Relaxed structures from a DFT study of interstitial O near the interface of Hf0.5Zr0.5O2/SiO2 on Si(001)

They can include metastable forms and reference structures, such as a clean host or a free molecule. Learned potentials proposed many of the starting structures, and made any amorphous part.

A periodic cell (H4Hf17O131Si122Zr16, charge -2), relaxed in r2SCAN:
290
Lattice="10.8885 0 0 0 10.8885 0 1.0861 -0.355 38.0228" pbc="T T T"
O 2.831 2.759 0.201
O 8.285 8.161 0.224
Si 9.436 9.309 0.205
Si 3.998 3.9 0.286
Si 1.561 1.763 0.418
Si 1.954 7.068 0.367
Si 4.071 9.404 0.404
Si 7.177 6.997 0.451
Si 7.495 1.846 0.58
Si 9.173 3.619 0.606
Si 0.209 8.193 1.526
Si 2.805 0.079 1.607
Si 8.474 0.053 1.7
Si 5.652 2.829 1.655
Si 2.997 5.501 1.727
Si 5.614 8.218 1.725
Si 8.285 5.425 1.785
Si 0.08 2.795 1.866
Si 4.255 1.408 2.969
Si 9.762 6.833 2.987
Si 1.506 9.56 2.993
Si 7.017 9.602 3.028
Si 1.543 4.188 3.078
Si 4.322 6.838 3.125
Si 9.762 1.322 3.197
Si 6.912 4.143 3.159
Si 5.615 0.055 4.376
Si 8.33 2.738 4.442
Si 2.913 2.765 4.378
Si 0.192 5.526 4.438
Si 2.892 8.221 4.385
Si 8.383 8.199 4.364
Si 0.24 -0.022 4.496
Si 5.627 5.503 4.536
Si 1.592 1.4 5.794
Si 6.964 1.39 5.784
Si 4.237 4.109 5.805
Si 9.717 4.122 5.778
Si 1.551 6.874 5.786
Si 7.042 6.869 5.808
Si 9.718 9.525 5.798
Si 4.27 9.573 5.763
Si 8.346 0.024 7.12
Si 5.622 2.757 7.146
Si 11.088 2.758 7.139
Si 2.894 5.498 7.141
Si 5.646 8.221 7.144
Si 2.938 0.046 7.167
Si 8.377 5.479 7.17
Si 11.078 8.187 7.171
Si 4.301 1.406 8.536
Si 9.704 1.386 8.485
Si 1.549 4.14 8.505
Si 6.987 4.108 8.509
Si 4.281 6.834 8.501
Si 9.731 6.832 8.55
Si 1.557 9.554 8.509
Si 7.014 9.573 8.517
Si 11.045 0.004 9.843
Si 5.681 0.051 9.885
Si 8.337 2.731 9.866
Si 2.942 2.809 9.855
Si 5.636 5.471 9.876
Si 11.084 5.466 9.903
Si 2.939 8.204 9.869
Si 8.355 8.2 9.895
Si 1.55 1.402 11.095
Si 9.674 4.102 11.22
Si 1.576 6.843 11.236
Si 6.979 6.834 11.245
Si 4.342 9.558 11.216
Si 7.018 1.383 11.306
Si 4.307 4.129 11.293
Si 9.697 9.559 11.285
Si 2.953 0.103 12.425
Si 11.053 2.675 12.464
Si 2.956 5.539 12.629
Si 8.326 5.474 12.604
Si 11.101 8.195 12.601
Si 8.322 -0.016 12.719
Si 5.67 2.753 12.681
Si 5.671 8.204 12.654
Si 1.528 4.06 13.74
Si 1.659 9.625 13.778
Si 4.272 1.329 13.95
Si 9.777 1.339 13.962
Si 9.727 6.829 13.952
Si 7.003 4.134 14.07
Si 4.247 6.942 14.075
Si 7 9.499 14.18
Si 2.627 2.537 15.099
Si 10.934 5.2 15.101
Si 0.551 0.198 15.206
Si 8.718 2.973 15.237
Si 5.838 5.786 15.35
Si 3.274 8.798 15.257
Si 5.092 10.423 15.264
Si 8.246 7.861 15.49
O 1.56 1.413 15.62
O 9.838 4.099 15.691
O 7.055 6.787 15.781
H 0.844 5.834 16.171
O 3.07 3.329 16.439
O 8.186 2.19 16.563
O 11.212 10.276 16.611
H 5.367 -0.024 16.661
O 5.087 5.452 16.749
O 2.496 8.686 16.721
O 8.93 8.114 16.96
Si 1.298 9.395 17.598
O 6.49 3.607 17.853
Si 2.598 3.385 17.997
O 10.051 5.931 17.98
Si 7.856 2.754 18.059
O 1.074 3.987 18.072
Si 5.318 4.684 18.156
Si 9.797 7.518 18.223
O 11.236 8.261 18.242
O 9.235 3.504 18.51
O 2.691 1.905 18.607
O 3.834 4.226 18.655
Si 10.517 4.521 18.672
O 1.99 10.285 18.746
O 7.401 1.581 19.039
O 5.956 5.606 19.309
Si 2.106 0.781 19.614
O 9.002 7.752 19.629
O 0.601 1.295 19.948
O 6.667 10.117 19.996
O 10.766 4.787 20.224
Si 7.542 0.58 20.306
O 9.15 0.3 20.377
Si 6.412 5.246 20.838
O 2.981 0.608 20.941
Si 10.384 1.05 21.085
O 7.861 4.586 21.057
Si 9.231 8.031 21.231
Hf 6.027 8.859 21.369
O 5.318 4.201 21.458
O 6.415 6.728 21.506
O 10.441 8.976 21.498
O 7.146 1.205 21.72
O 3.293 5.773 21.668
O 10.022 2.437 21.903
Zr 9.757 4.492 21.869
O 4.174 8.256 21.867
O 9.366 6.633 22.089
O 1.591 7.716 22.13
O 7.914 8.643 22.057
O 2.894 3.163 22.212
Si 3.928 4.391 22.24
O 10.982 0.287 22.377
Si 3.053 7.201 22.376
O 5.4 10.329 22.612
Hf 3.234 1.085 22.891
Zr 0.711 9.234 23.131
O 11.337 4.786 23.176
O 2.593 9.987 23.333
Zr 7.626 6.685 23.387
Hf 6.573 0.89 23.626
O 4.958 2.019 23.578
O 1.607 1.817 23.76
O 6.493 5.067 23.83
O 3.861 4.654 23.88
O 8.886 4.87 23.94
Hf 10.45 1.55 24.013
O 3.366 7.22 24.043
O 8.423 1.985 24.066
O 5.904 7.654 24.063
Hf 1.903 3.815 24.235
Zr 4.45 9.231 24.169
O 11.492 7.791 24.652
Zr 10.446 5.989 24.813
O 10.646 10.625 24.775
O 8.755 7.441 24.869
O 6.291 10.142 24.925
Hf 5.062 5.965 25.025
O 3.797 0.373 25.101
Zr 7.52 3.625 25.065
O 11.021 3.085 25.316
O 1.425 5.461 25.506
O 6.564 1.688 25.628
O 5.611 4.076 25.918
O 2.74 3.012 25.95
Hf 2.164 7.306 26.024
O 3.734 8.727 26.035
Zr 4.612 2.268 26.12
O 6.725 6.24 26.366
O 3.78 6.028 26.557
O 8.633 9.69 26.613
O 9.809 5.943 26.681
Hf 10.525 10.427 26.844
Zr 6.797 10.547 26.85
O 1.486 0.779 26.886
Hf 8.305 7.545 26.898
O 1.251 9.072 26.852
Zr 3.023 10.419 26.926
O 8.005 3.695 26.966
O 9.937 1.461 27.099
Hf 0.927 2.687 27.233
O 4.792 0.619 27.461
O 6.513 8.71 27.689
Zr 6.478 4.828 27.934
O 1.854 6.837 28.057
O 5.02 3.192 28.16
O 9.928 7.862 28.152
O 7.337 1.015 28.275
O 10.4 3.876 28.296
O 2.298 3.677 28.408
Hf 8.878 2.441 28.507
Zr 3.266 5.483 28.571
O 8.008 6.093 28.607
O 2.897 9.55 28.786
O 10.778 10.34 28.842
Hf 9.952 5.818 28.858
O 5.195 6.241 28.936
Zr 0.842 8.517 29.034
Zr 5.623 1.593 29.375
O 0.87 1.798 29.485
O 7.281 3.422 29.488
Hf 5.8 8.268 29.578
O 5.416 10.354 29.83
O 3.68 1.353 29.961
O 11.139 6.872 30.18
Hf 2.319 2.854 30.329
O 9.206 1.767 30.372
O 2.921 5.007 30.448
O 7.466 8.208 30.47
Hf 3.408 10.179 30.596
Zr 10.815 0.388 30.787
O 9.514 4.65 30.81
O 4.311 8.349 30.94
O 1.426 9.319 30.873
O 9.888 9.31 30.994
O 5.775 2.496 31.337
Zr 7.845 3.317 31.515
Si 8.482 8.706 31.627
O 1.004 3.662 31.719
O 1.976 0.828 31.756
Si 10.557 4.512 32.037
Hf 11.168 7.86 32.126
O 3.429 3.281 32.194
O 6.973 4.992 32.151
O 2.361 7.179 32.374
O 9.15 7.483 32.419
O 7.801 9.984 32.367
Si 4.796 2.581 32.639
Zr 2.518 5.183 32.574
O 10.041 0.528 32.661
O 11.217 5.812 32.7
O 7.725 1.772 32.773
O 3.278 9.816 32.846
O 4.597 5.792 33.042
O 6.138 7.638 33.014
Si 2.799 0.447 33.127
Si 8.487 0.381 33.086
O 4.296 1.116 33.128
Hf 4.112 7.919 33.073
O 9.713 3.635 33.163
Si 6.267 6.024 33.184
O 11.144 8.748 33.95
O 5.41 3.335 33.959
O 1.954 0.759 34.45
O 2.326 5.164 34.564
O 7.163 5.817 34.571
O 8.192 0.133 34.687
Si 9.947 3.477 34.803
O 3.415 7.571 34.95
O 11.455 2.872 35.174
O 8.743 2.58 35.393
O 9.632 4.952 35.384
O 9.222 7.509 35.357
Si 10.719 8.177 35.379
Si 1.919 1.97 35.522
O 3.439 2.591 35.481
Si 5.061 2.851 35.474
Si 8.454 6.092 35.501
Si 2.387 6.456 35.521
Si 7.76 1.315 35.678
O 6.15 1.641 35.709
O 11.791 7.05 35.827
O 10.763 9.273 36.646
O 5.377 3.879 36.723
O 1.823 1.306 37.019
O 2.78 5.897 37.025
O 7.846 6.027 37.036
O 8.126 0.836 37.181
H 5.803 9.622 37.219
H 10.766 3.689 37.31
O 4.073 7.91 37.981

A periodic cell (H4Hf17O131Si122Zr16, charge -2), relaxed in r2SCAN:
290
Lattice="10.8885 0 0 0 10.8885 0 1.0861 -0.355 38.0228" pbc="T T T"
O 2.844 2.716 0.215
O 8.343 8.177 0.183
Si 9.515 9.304 0.249
Si 4.027 3.839 0.299
Si 7.219 7.013 0.339
Si 2.039 7.051 0.322
Si 1.579 1.705 0.408
Si 4.118 9.427 0.414
Si 7.535 1.834 0.62
Si 9.205 3.599 0.61
Si 0.267 8.14 1.52
Si 2.833 0.062 1.631
Si 8.517 0.034 1.723
Si 5.678 2.797 1.683
Si 8.292 5.428 1.724
Si 3.038 5.474 1.708
Si 5.665 8.198 1.683
Si 0.112 2.767 1.855
Si 4.278 1.385 2.991
Si 9.781 6.804 2.964
Si 1.541 9.524 2.995
Si 7.048 9.574 3.021
Si 6.943 4.147 3.141
Si 1.572 4.167 3.062
Si 4.365 6.823 3.097
Si 9.798 1.311 3.208
Si 5.643 0.024 4.376
Si 8.355 2.733 4.434
Si 2.936 2.753 4.381
Si 0.209 5.497 4.421
Si 2.932 8.194 4.378
Si 8.414 8.175 4.355
Si 5.655 5.492 4.526
Si 0.271 10.84 4.494
Si 1.616 1.38 5.792
Si 6.988 1.375 5.773
Si 4.263 4.098 5.799
Si 9.742 4.104 5.778
Si 1.573 6.849 5.769
Si 7.069 6.852 5.803
Si 4.297 9.548 5.765
Si 9.741 9.505 5.793
Si 8.367 0.007 7.113
Si 0.22 2.735 7.137
Si 5.642 2.738 7.138
Si 2.912 5.479 7.134
Si 5.671 8.199 7.144
Si 2.961 0.025 7.164
Si 8.398 5.46 7.167
Si 0.213 8.164 7.161
Si 4.32 1.389 8.532
Si 9.721 1.367 8.483
Si 1.567 4.121 8.501
Si 7.005 4.089 8.504
Si 4.298 6.815 8.496
Si 9.751 6.815 8.544
Si 1.575 9.534 8.503
Si 7.034 9.557 8.514
Si 11.061 -0.017 9.84
Si 5.697 0.034 9.881
Si 8.352 2.712 9.863
Si 2.956 2.789 9.854
Si 5.649 5.449 9.871
Si 11.099 5.446 9.898
Si 2.954 8.185 9.865
Si 8.372 8.181 9.891
Si 1.56 1.385 11.095
Si 9.686 4.085 11.217
Si 1.589 6.824 11.231
Si 6.991 6.815 11.24
Si 4.354 9.543 11.21
Si 7.03 1.367 11.304
Si 4.32 4.111 11.292
Si 9.711 9.541 11.284
Si 2.964 0.087 12.424
Si 11.058 2.657 12.466
Si 2.965 5.521 12.627
Si 8.333 5.452 12.603
Si 5.679 8.187 12.645
Si 11.112 8.172 12.598
Si 8.333 -0.033 12.714
Si 5.681 2.735 12.683
Si 1.532 4.045 13.74
Si 1.667 9.607 13.773
Si 9.732 6.809 13.949
Si 4.279 1.316 13.951
Si 9.777 1.325 13.967
Si 7.01 4.116 14.078
Si 4.254 6.93 14.07
Si 7.003 9.483 14.169
Si 2.629 2.522 15.099
Si 10.934 5.18 15.104
Si 0.555 0.181 15.197
Si 8.717 2.952 15.258
Si 5.839 5.775 15.348
Si 3.28 8.786 15.256
Si 5.101 10.407 15.261
Si 8.246 7.85 15.477
O 1.567 1.392 15.614
O 9.842 4.077 15.699
O 7.061 6.772 15.779
H 0.844 5.819 16.171
O 3.057 3.316 16.442
O 8.181 2.175 16.589
O 11.21 10.259 16.599
H 5.383 -0.044 16.657
O 5.076 5.449 16.743
O 2.502 8.681 16.72
O 8.931 8.123 16.94
Si 1.297 9.385 17.591
O 6.464 3.597 17.839
Si 2.574 3.387 17.997
O 10.025 5.935 17.97
Si 7.831 2.753 18.079
O 1.05 3.992 18.063
Si 5.299 4.68 18.152
Si 9.787 7.524 18.208
O 11.236 8.249 18.233
O 9.209 3.513 18.52
O 2.647 1.913 18.621
O 3.812 4.228 18.65
Si 10.494 4.528 18.665
O 1.972 10.286 18.739
O 7.366 1.612 19.092
O 5.943 5.599 19.302
Si 2.063 0.778 19.614
O 8.986 7.781 19.605
O 11.438 1.268 19.951
O 6.6 10.157 20.052
O 10.752 4.801 20.215
O 9.082 0.327 20.446
Si 7.475 0.616 20.372
Si 6.383 5.252 20.839
O 2.935 0.614 20.945
Si 10.346 1.066 21.11
O 7.832 4.591 21.063
Si 9.21 8.059 21.207
O 5.27 4.216 21.443
Hf 5.978 8.861 21.4
O 6.389 6.741 21.493
O 10.419 9.009 21.479
O 3.248 5.805 21.66
O 4.105 8.28 21.727
O 7.066 1.231 21.788
O 10.013 2.467 21.917
Zr 9.737 4.524 21.858
O 9.345 6.656 22.052
O 1.536 7.723 22.144
O 7.898 8.65 22.05
O 2.845 3.19 22.205
Si 3.879 4.42 22.219
Si 3.021 7.252 22.343
O 10.949 0.307 22.406
O 5.428 10.277 22.729
Hf 3.148 1.099 22.893
Zr 0.668 9.245 23.13
O 11.307 4.856 23.174
O 2.558 9.988 23.323
Zr 7.615 6.727 23.36
O 4.879 1.97 23.593
Hf 6.546 0.873 23.716
O 1.546 1.865 23.766
O 6.451 5.111 23.752
O 3.818 4.686 23.861
O 8.856 4.919 23.917
Hf 10.399 1.571 24.036
O 3.357 7.293 24.017
O 5.885 7.72 24.032
O 8.397 2 24.054
Hf 1.855 3.862 24.216
Zr 4.408 9.283 24.26
O 11.457 7.822 24.675
Zr 10.406 6.007 24.837
O 8.761 7.489 24.836
O 10.567 10.634 24.798
Zr 7.465 3.672 24.991
Hf 5.034 6.009 24.967
O 3.639 0.405 25.113
O 6.128 10.199 25.189
O 10.96 3.156 25.296
O 1.386 5.499 25.533
O 6.502 1.837 25.55
O 2.677 3.062 25.931
O 5.557 4.133 25.861
Zr 4.552 2.264 26.014
Hf 2.107 7.364 26.037
O 3.66 8.788 26.114
O 6.737 6.236 26.269
O 3.743 6.117 26.493
O 9.742 5.976 26.711
O 8.514 9.719 26.681
Hf 10.401 10.456 26.848
O 1.385 0.825 26.882
O 8.023 3.734 26.886
Hf 8.267 7.576 26.858
O 1.17 9.133 26.906
Zr 2.914 10.492 26.958
O 9.904 1.51 27.065
Hf 0.879 2.747 27.203
Zr 6.594 10.383 27.2
O 4.676 0.701 27.415
Zr 6.441 4.762 27.802
O 6.57 8.483 27.832
O 4.956 3.245 28.057
O 1.825 6.895 28.067
O 7.324 1.118 28.166
O 9.895 7.888 28.164
O 10.358 3.948 28.311
O 2.273 3.685 28.374
Zr 3.222 5.462 28.446
Hf 8.844 2.493 28.451
O 7.884 6.218 28.645
O 5.155 5.995 28.823
Hf 9.858 5.866 28.902
O 2.739 9.7 28.929
O 10.587 10.351 28.898
Zr 11.645 8.53 29.059
Zr 5.67 1.793 29.321
O 0.881 1.877 29.407
O 7.241 3.462 29.43
O 5.611 10.599 29.535
Hf 6.27 7.545 29.754
O 3.755 1.444 30.009
O 11.034 6.919 30.221
O 9.222 1.823 30.32
Hf 2.351 2.898 30.303
O 2.934 5.081 30.359
Hf 3.909 10.208 30.399
O 7.587 8.806 30.489
Zr 10.868 0.506 30.672
O 4.661 8.35 30.784
O 9.512 4.704 30.884
O 11.674 9.379 30.965
O 6.884 6.376 31.194
O 5.887 2.405 31.362
Zr 7.92 3.24 31.549
O 1.843 1.031 31.72
O 1.089 3.806 31.674
O 3.568 3.424 32.081
Si 10.609 4.563 32.067
Si 7.696 8.683 32.096
Hf 11.117 7.913 32.248
O 2.468 7.291 32.26
O 9.146 8.043 32.419
O 9.964 0.208 32.462
Zr 2.616 5.289 32.451
O 3.31 9.898 32.504
Si 4.85 2.619 32.613
O 7.023 4.507 32.619
O 7.465 10.195 32.604
O 11.225 5.891 32.74
Si 6.541 6.085 32.797
O 7.904 1.833 32.927
O 4.823 6.043 32.859
O 6.412 7.959 32.936
Si 2.76 0.493 32.956
O 4.242 1.172 33.026
Hf 4.217 8.008 32.964
Si 8.523 0.377 33.149
O 9.892 3.594 33.188
O 5.34 3.318 33.993
O 11.379 8.807 34.016
O 7.449 6.174 34.272
O 2.002 0.69 34.373
O 2.523 5.267 34.446
O 8.475 0.175 34.779
Si 10.055 3.498 34.833
O 3.568 7.671 34.842
O 11.552 2.839 35.196
O 9.751 5.01 35.332
Si 8.605 6.203 35.375
O 9.458 7.579 35.35
Si 10.939 8.238 35.443
Si 1.977 1.859 35.505
O 3.492 2.471 35.527
O 8.839 2.653 35.481
Si 5.106 2.774 35.484
Si 2.591 6.517 35.458
O 6.259 1.606 35.645
Si 7.884 1.35 35.701
O 1.124 7.101 35.857
O 5.431 3.791 36.739
O 10.942 9.308 36.715
O 3.015 5.912 36.932
O 7.907 6.12 36.882
O 1.864 1.182 37
O 8.16 0.856 37.216
H 5.837 9.668 37.233
H 10.801 3.636 37.306
O 4.109 7.947 37.983

A periodic cell (H4Hf17O131Si122Zr16, charge -1, net moment 1 μB), relaxed in r2SCAN:
290
Lattice="10.8885 0 0 0 10.8885 0 1.0861 -0.355 38.0228" pbc="T T T"
O 2.856 2.733 0.17
O 8.328 8.129 0.239
Si 4.036 3.861 0.284
Si 9.472 9.284 0.265
Si 1.593 1.731 0.412
Si 2.018 7.057 0.363
Si 4.122 9.399 0.423
Si 7.224 6.971 0.515
Si 7.524 1.817 0.568
Si 9.197 3.595 0.608
Si 0.257 8.157 1.539
Si 2.838 0.06 1.619
Si 8.495 0.036 1.717
Si 5.685 2.795 1.655
Si 3.037 5.473 1.718
Si 5.647 8.2 1.75
Si 8.329 5.392 1.82
Si 0.111 2.77 1.856
Si 4.285 1.388 2.979
Si 9.806 6.807 3.007
Si 1.543 9.536 3.002
Si 7.047 9.584 3.05
Si 1.573 4.165 3.071
Si 4.351 6.811 3.132
Si 9.793 1.305 3.201
Si 6.937 4.11 3.169
Si 5.641 0.035 4.389
Si 2.941 2.748 4.381
Si 0.23 5.497 4.448
Si 2.923 8.196 4.394
Si 8.418 8.177 4.374
Si 8.359 2.713 4.452
Si 5.655 5.476 4.541
Si 0.268 10.844 4.497
Si 1.618 1.38 5.794
Si 6.991 1.368 5.794
Si 4.261 4.089 5.811
Si 9.745 4.1 5.784
Si 7.069 6.846 5.811
Si 1.581 6.852 5.794
Si 9.747 9.507 5.804
Si 4.296 9.55 5.771
Si 8.372 0.003 7.127
Si 0.225 2.735 7.142
Si 5.646 2.737 7.15
Si 2.921 5.478 7.148
Si 5.673 8.199 7.148
Si 2.961 0.026 7.169
Si 8.403 5.458 7.173
Si 0.215 8.166 7.174
Si 4.323 1.387 8.537
Si 9.727 1.368 8.489
Si 1.571 4.121 8.507
Si 7.009 4.09 8.511
Si 4.306 6.816 8.505
Si 1.58 9.536 8.511
Si 7.038 9.553 8.52
Si 9.754 6.814 8.551
Si 11.066 -0.015 9.845
Si 5.703 0.033 9.884
Si 8.357 2.713 9.867
Si 2.963 2.79 9.855
Si 11.105 5.448 9.902
Si 5.658 5.452 9.878
Si 2.96 8.186 9.87
Si 8.377 8.182 9.896
Si 1.569 1.386 11.095
Si 9.692 4.088 11.217
Si 1.594 6.827 11.234
Si 6.998 6.819 11.244
Si 4.361 9.543 11.214
Si 7.036 1.366 11.305
Si 4.327 4.111 11.292
Si 9.716 9.543 11.286
Si 2.974 0.09 12.423
Si 11.068 2.66 12.459
Si 2.973 5.522 12.625
Si 8.345 5.461 12.601
Si 5.688 8.19 12.648
Si 11.119 8.178 12.599
Si 8.338 -0.032 12.716
Si 5.688 2.736 12.681
Si 1.539 4.047 13.735
Si 1.676 9.612 13.771
Si 4.288 1.316 13.952
Si 9.79 1.329 13.957
Si 9.741 6.817 13.953
Si 7.019 4.123 14.065
Si 4.261 6.929 14.066
Si 7.01 9.487 14.174
Si 2.635 2.524 15.091
Si 10.947 5.188 15.099
Si 0.565 0.187 15.193
Si 8.733 2.966 15.231
Si 3.287 8.781 15.249
Si 5.85 5.777 15.339
Si 5.104 10.407 15.264
Si 8.25 7.852 15.48
O 1.575 1.397 15.625
O 9.855 4.086 15.699
O 7.067 6.772 15.785
H 0.856 5.82 16.171
O 3.069 3.331 16.429
O 8.191 2.19 16.561
O 11.214 10.257 16.594
H 5.381 -0.046 16.663
O 5.089 5.442 16.738
O 2.502 8.662 16.712
O 8.928 8.12 16.954
Si 1.3 9.373 17.573
O 6.494 3.61 17.866
Si 7.858 2.752 18.05
Si 2.594 3.389 17.981
O 10.034 5.931 17.978
O 1.071 3.993 18.073
Si 5.313 4.682 18.144
Si 9.793 7.52 18.209
O 11.238 8.251 18.24
O 9.234 3.497 18.523
O 2.67 1.907 18.592
O 3.832 4.219 18.652
Si 10.511 4.522 18.657
O 1.986 10.272 18.724
O 7.402 1.577 19.031
O 5.938 5.614 19.304
Si 2.078 0.772 19.57
O 9.002 7.764 19.623
O 0.571 1.272 19.924
O 6.634 10.128 20.011
O 10.758 4.797 20.216
Si 7.513 0.591 20.303
O 9.114 0.294 20.421
Si 6.393 5.251 20.825
O 2.952 0.607 20.908
Si 10.371 1.051 21.078
O 7.845 4.597 21.059
Si 9.219 8.043 21.219
Hf 6.001 8.857 21.368
O 5.305 4.202 21.453
O 6.392 6.729 21.507
O 10.425 8.989 21.514
O 7.094 1.238 21.708
O 3.276 5.787 21.685
Zr 9.739 4.504 21.841
O 10.025 2.447 21.892
O 4.141 8.271 21.866
O 7.894 8.645 22.047
O 9.356 6.644 22.081
O 2.888 3.163 22.187
Si 3.912 4.396 22.223
O 1.554 7.697 22.179
O 10.985 0.301 22.377
Si 3.032 7.215 22.392
O 5.39 10.331 22.631
Hf 3.184 1.073 22.832
Zr 0.69 9.249 23.139
O 11.324 4.812 23.16
O 2.577 9.994 23.303
Zr 7.613 6.692 23.368
Hf 6.593 0.889 23.615
O 4.918 1.991 23.631
O 1.601 1.837 23.747
O 6.478 5.061 23.811
O 3.853 4.635 23.875
O 8.878 4.909 23.943
Hf 10.441 1.571 23.995
O 8.425 2.007 24.037
O 3.364 7.241 24.062
O 5.892 7.674 24.05
Hf 1.87 3.846 24.212
Zr 4.431 9.244 24.185
O 11.499 7.858 24.708
O 10.639 -0.231 24.794
Zr 10.455 6.046 24.776
O 8.768 7.504 24.818
Hf 5.055 5.968 24.999
O 6.252 10.182 24.954
O 3.72 0.356 25.1
Zr 7.523 3.658 25.059
O 11.008 3.103 25.297
O 1.422 5.498 25.486
O 6.593 1.716 25.595
Zr 4.561 2.242 25.83
O 2.712 3.038 25.943
O 5.599 4.07 25.93
Hf 2.166 7.336 26.064
O 3.723 8.783 26.088
O 6.748 6.276 26.296
O 3.78 6.058 26.528
O 9.82 5.999 26.643
O 8.631 9.774 26.587
Hf 8.321 7.608 26.83
Hf 10.532 10.459 26.849
O 1.472 0.807 26.91
O 1.28 9.139 26.923
Zr 6.807 10.614 26.865
O 8.014 3.762 26.957
Zr 3.022 10.482 26.982
O 9.945 1.493 27.115
Hf 0.926 2.739 27.215
O 4.725 0.865 27.402
O 6.548 8.742 27.611
Zr 6.499 4.943 27.919
O 1.914 6.887 28.097
O 9.988 7.929 28.08
O 7.303 1.153 28.235
O 10.396 3.944 28.269
O 4.919 3.606 28.393
O 2.251 3.764 28.387
Hf 8.881 2.525 28.472
Zr 3.375 5.482 28.542
O 8.035 6.216 28.541
Hf 9.956 5.877 28.82
O 5.228 6.38 28.851
O 10.626 10.349 28.919
O 2.76 9.727 28.963
Zr 11.716 8.525 29.061
Zr 5.622 1.88 29.275
O 0.893 1.878 29.424
O 7.291 3.494 29.475
Hf 5.951 8.292 29.539
O 5.433 10.509 29.676
O 3.731 1.514 29.964
O 11.075 6.925 30.193
Hf 2.336 2.957 30.282
O 7.715 9.046 30.266
O 9.247 1.895 30.358
O 2.948 5.085 30.435
Hf 3.668 10.359 30.574
Zr 10.856 0.479 30.676
O 9.518 4.699 30.815
O 7.042 7.174 30.811
O 4.503 8.501 30.969
O 11.748 9.364 30.979
O 5.818 2.547 31.325
Zr 7.897 3.259 31.515
O 1.939 0.875 31.686
O 1.035 3.734 31.697
Si 7.638 8.388 31.884
Si 10.561 4.538 32.028
O 3.462 3.366 32.171
Hf 11.09 7.882 32.225
O 9.799 0.059 32.348
O 7.081 4.912 32.289
O 2.427 7.237 32.318
O 9.133 7.896 32.268
Zr 2.522 5.227 32.537
O 7.348 9.895 32.532
Si 4.807 2.613 32.603
O 7.762 1.684 32.722
O 11.201 5.844 32.72
O 3.223 9.841 32.748
Si 8.328 0.196 33.015
O 4.264 1.121 32.978
O 4.72 5.936 33.044
O 6.443 7.666 33.038
Hf 4.123 7.97 33.031
Si 2.751 0.471 33.054
O 9.774 3.598 33.145
Si 6.373 5.996 33.237
O 5.416 3.317 33.944
O 11.194 8.727 34.028
O 1.943 0.768 34.395
O 2.412 5.23 34.515
O 8.274 0.087 34.66
O 7.179 5.834 34.663
Si 9.987 3.451 34.798
O 3.434 7.645 34.898
O 11.504 2.871 35.162
O 3.48 2.541 35.444
O 8.781 2.546 35.351
O 9.664 4.925 35.37
O 9.27 7.471 35.373
Si 1.954 1.945 35.517
Si 5.106 2.804 35.463
Si 2.456 6.494 35.518
Si 10.761 8.156 35.456
Si 7.816 1.268 35.644
O 6.199 1.589 35.636
Si 8.499 6.061 35.575
O 11.847 7.028 35.864
O 5.43 3.82 36.71
O 10.801 9.253 36.699
O 1.864 1.264 36.996
O 2.898 5.912 36.985
O 7.91 5.976 37.097
O 8.167 0.816 37.155
H 5.862 9.62 37.243
H 10.775 3.677 37.309
O 4.123 7.912 37.978
